Calculated properties

Task: estimate the r2SCAN+D3(BJ) result for CdCa₂I₆ (C2/m).
Answer: calculated band gap 2.93 eV

Q: What does HSE give for Co₂ZrBSi (I4mm)?
A: The average DOS within approximately ±0.4 eV of the Fermi level is 0.281 states/eV per atom.